DFT results

(10-10)-oriented PbTaS2 surface (P63/mmc, #194), outermost layer Ta, subsurface Pb2S4 by r2SCAN => outward relaxation of surface Ta atoms relative to the slab center -0.31 Å
(010)-oriented BaO3 surface (Aea2, #41), outermost layer O, subsurface BaO by r2SCAN => outward relaxation of surface O atoms relative to the slab center -0.11 Å
(11-1)-oriented C2H4O6P2Sn2 surface (P21/c, #14), outermost layer Sn (out of SnC), subsurface O, O, half a plane of O, P, HO, Sn, H, H2PO2, C (out of SnC) and C by r2SCAN+rVV10 => outward relaxation of surface Sn atoms relative to the slab center -0.85 Å
(010)-oriented ScTi2Sn surface (Cmcm, #63), outermost layer Sc, subsurface Sn by r2SCAN => outward relaxation of surface Sc atoms relative to the slab center -0.15 Å
(110)-oriented Ca3Ga2P4 surface (C2/c, #15), outermost layer Ca, subsurface P by r2SCAN => outward relaxation of surface Ca atoms relative to the slab center -0.20 Å
(10-10)-oriented RuIr2 surface (P-3m1, #164), outermost layer half a plane of Ru, subsurface Ir by r2SCAN => outward relaxation of surface Ru atoms relative to the slab center -0.18 Å
(010)-oriented UOsB4 surface (Cmmm, #65), outermost layer U, subsurface 2 B by r2SCAN => outward relaxation of surface U atoms relative to the slab center -0.02 Å
(100)-oriented rhodium sesquioxide surface (Pbcn, #60), outermost layer O, subsurface Rh by r2SCAN => outward relaxation of surface O atoms relative to the slab center -0.04 Å
(31-2)-oriented Ge5Te4Se surface (C2/m, #12), outermost layer Ge5Te4Se, subsurface Ge5Te4Se by r2SCAN+rVV10 => outward relaxation of surface Ge atoms relative to the slab center -0.13 Å, outward relaxation of surface Te atoms relative to the slab center 0.12 Å, outward relaxation of surface Se atoms relative to the slab center -0.10 Å
(0001)-oriented neptunyl(VI) fluoride surface (R-3m, #166), outermost layer O, subsurface NpF2 by r2SCAN+rVV10 => outward relaxation of surface O atoms relative to the slab center 0.03 Å
(100)-oriented oP10-iron tetraboride surface, outermost layer half a plane of Fe, subsurface B by r2SCAN => outward relaxation of surface Fe atoms relative to the slab center -0.17 Å
(001)-oriented nickel perrhenate surface (C2/m, #12), outermost layer O, subsurface Re by r2SCAN+U+rVV10 => outward relaxation of surface O atoms relative to the slab center -0.05 Å
(12-32)-oriented In3CrF6 surface (R-3, #148), outermost layer In, subsurface F (out of InF2), F, InF (out of InF2), 2 F and F by r2SCAN+U => outward relaxation of surface In atoms relative to the slab center -0.24 Å
(100)-oriented Mg2TaN3 surface (Cmc21, #36), outermost layer Mg, subsurface N by r2SCAN => outward relaxation of surface Mg atoms relative to the slab center -0.18 Å
(101)-oriented BaPr2MnS5 surface (I4/mcm, #140), outermost layer half a plane of S, subsurface S and Pr by r2SCAN => outward relaxation of surface S atoms relative to the slab center 0.14 Å
BaAgScTe3 (P21/m), (10-1) surface, ending in Ba over Te by r2SCAN+rVV10 => outward relaxation of surface Ba atoms relative to the slab center -0.49 Å